* Al-doped 4H-SiC (P6₃mc, 1.0×10²¹ cm⁻³, 2.08% of C sites substituted), neutral impurity under periodic boundary conditions, hexagonal-layer site surrounded by 4 Si, site-symmetry group 3m, cell held at the undoped r2SCAN lattice, without spin-orbit coupling: LAK on r2SCAN geometries (remark: not checked against measurements; another form is close in energy, and other methods may prefer it) doping-induced shift of the lowest sublevel of the split E_c (minority spin, ↓) -0.174 eV, spectral wt. (lowest CB-edge sublevel, minority spin) 28 %, doping-induced shift of the second-lowest level of the split conduction band edge (minority spin) 0.039 eV, spectral weight of the second-lowest-energy component of the split conduction band minimum in the minority-spin channel 65 %
* Cu adatom on Al/Cu-terminated θ-CuAl2(101), lowest-energy surface reconstruction found within the (1×1) cell: r2SCAN + transition-state theory with r2SCAN vibrations (remark: this method missed its lab check on pure metals' adatoms; its lowest form is Cu on Al's site plus Al adatom; a lower path may exist; this form of the face wouldn't be stable in equilibrium; the path runs obliquely to this direction) decimal logarithm of the defect diffusivity in cm²/s for surface migration along [-1-11] at 300 °C -12.0, log10 surface mass diffusivity δD [cm³/s], stoichiometric crystal, [-1-11] direction, 100 °C -28.7, log10 surface mass diffusivity δD [cm³/s], stoichiometric crystal, [-1-11] direction, 300 °C -22.0, log10 surface mass diffusivity δD [cm³/s], stoichiometric crystal, [-1-11] direction, 400 °C -20.2
* gas-phase RhH(CO)4 fragmentation yielding RhH(CO)3 and CO: ωB97M-V//ωB97X-D3(BJ) (remark: not checked against measurements) D_0 0.67 eV
* gas-phase dissociation RuCp(allyl)(CO) → RuCp(allyl) + CO: ωB97M-V//ωB97X-D3(BJ) (remark: not checked against measurements; far from the other functionals) D_0 1.92 eV
* interstitial H in amorphous In-Ga-Zn oxide (In:Ga:Zn = 5:1:6), 162-atom sample no. 3, Fermi level at the conduction band minimum, against ½H2: HSE06 (relaxed in HSE06) (remark: a learned potential made the glass; the activation energy is too high, to judge by measurements) formation energy of the most stable site plus percolation barrier for migration, charge +1 -0.07 eV
* hydroxylated monoclinic ZrO2 (-111) surface with a bridging OH density of 4.5 nm⁻², reaction Ru(tmm)(CO)3 → Ru(tmm)(CO)2* + CO (Ru(tmm)(CO)3 = tricarbonyl(trimethylenemethane)ruthenium), 1.33 nm² supercell: r2SCAN+rVV10 (remark: not checked against measurements) energy change of reaction from isolated reactants to adsorbed products 0.33 eV, ΔE_rxn (separated reactants → separated products) 0.45 eV, reaction energy for desorption of the gaseous product 0.12 eV
* scission of surface-bound Al(C2H5)3 into surface-bound Al(C2H5)2 and C2H5 on the Al/Ir termination of IrAl(110): r2SCAN+rVV10//rev-vdW-DF2 (remark: this method puts whole depositions too far uphill; a bond is so stretched that an adsorbate may be little more than its pieces) reaction energy E_rxn, non-interacting separate adsorbates -0.59 eV
* α-cristobalite SiO2 cut along the (101) plane and hydroxylated to 4.9 Q³ Si–OH groups per nm², etch step (*O)2SiF2 + COF2(g) → (*O)SiF3 + *OCOF (COF2 breaking the Si-O back bond; once the site has reacted with 1 HF), 1.63 nm² surface cell: r2SCAN+rVV10 (remark: charges from the smooth valence density) net charge of the gas-derived atoms at the transition state from Bader analysis -0.27 e, net Bader charge on the atoms originating from the gas, with the products adsorbed -0.30 e